Calculated properties

FeNiB (Ima2, No. 46), [010] axis strained uniaxially by +2.4% by DFT (LDA) => density of states within about 0.2 eV of the Fermi energy 0.782 states/eV per atom, DOS spin polarization near E_F -43.34 %, maximum site-projected spin moment 2.104 Bohr magnetons
MoRe3 (I4/mmm, No. 139) by DFT (LDA) => density of states within about 0.2 eV of the Fermi energy 0.803 states/eV per atom, mean Fermi velocity ⟨v_F⟩ 7.067 10⁵ m/s
HfWN (Cm, No. 8), +2.25% shear, axes [100] and [001] by r²SCAN+rVV10 => density of states within about 0.2 eV of the Fermi energy 0.309 states/eV per atom
KAlSTe (Pmm2) by DFT-PBEsol => density of states within about 0.2 eV of the Fermi energy 0.040 states/eV per atom
Sr2RuSnO6 (I4/m, No. 87) by optB86b-vdW => density of states within about 0.2 eV of the Fermi energy 0.502 states/eV per atom, DOS spin polarization near E_F -99.55 %, maximum site-projected spin moment 1.386 Bohr magnetons
MnFe2Co3 (Cmmm, No. 65) by DFT-r2SCAN (remark: doubtful) => density of states within about 0.2 eV of the Fermi energy 0.183 states/eV per atom, DOS spin polarization near E_F 58.99 %
NbGe (Fm-3m, No. 225) by DFT-PBEsol => density of states within about 0.2 eV of the Fermi energy 0.712 states/eV per atom, mean Fermi velocity ⟨v_F⟩ 4.976 10⁵ m/s
Fe2Co2PtNi (Amm2, No. 38), -1.2% (010) biaxial strain by DFT-PBEsol => density of states within about 0.2 eV of the Fermi energy 0.890 states/eV per atom, DOS spin polarization near E_F -44.61 %, maximum site-projected spin moment 2.708 Bohr magnetons, energy relative to the unstrained structure 2.990 meV/atom, mean in-plane normal stress in the tension-positive convention -3.480 GPa
ordered Hf0.4Ti0.6N (C2/m, No. 12) by DFT-PBEsol => density of states within about 0.2 eV of the Fermi energy 0.396 states/eV per atom
CsRe2P2 (I4/mmm), on the lattice of CsMn2P2 by DFT-r2SCAN => density of states within about 0.2 eV of the Fermi energy 0.645 states/eV per atom
HfNbO4 (R-3m, No. 166), -3% (0001) biaxial strain by DFT-PBEsol => density of states within about 0.2 eV of the Fermi energy 0.747 states/eV per atom, energy relative to the unstrained structure 17.10 meV/atom, mean in-plane normal stress in the tension-positive convention -9.969 GPa
Cr4ZnSiC2 (P-6m2, No. 187), +0.8% (0001) biaxial strain by DFT-PBE => density of states within about 0.2 eV of the Fermi energy 0.693 states/eV per atom